rorisite (CaFCl) (#129), (001) biaxial strain, ε = -1.2%; hybrid DFT (HSE06); calculated lowest direct bandgap: 7.300 eV
GeIBr2 (#12), under 1 GPa pressure; GW (G0W0@r²SCAN); calculated lowest direct bandgap: 4.553 eV
K2AgLaCl6 (Fm-3m); DFT (PBEsol); calculated lowest direct bandgap: 3.625 eV
Zn4O3S (#121), +1.6% [110] uniaxial strain, lateral dimensions fixed; hybrid DFT (HSE06); calculated lowest direct bandgap: 2.254 eV; reciprocal of the direction-averaged inverse hole effective mass: 0.594 m_e; E_strain: 1.923 meV/atom; uniaxial stress (+ tensile, − compressive): 3.005 GPa
ZnY2SnN4 (#121); GW (G0W0@r²SCAN); calculated lowest direct bandgap: 2.552 eV
MgCd3Se3Te (#156), using the MgZn3Se3Te cell parameters; DFT (PBEsol); calculated lowest direct bandgap: 0.415 eV
CsBe4As2P (C2/m); hybrid DFT (HSE06); calculated lowest direct bandgap: 1.431 eV
MgCd2Hg2Te5 (#44), (001) biaxial strain, ε = +3%; optB88-vdW; calculated lowest direct bandgap: 0.210 eV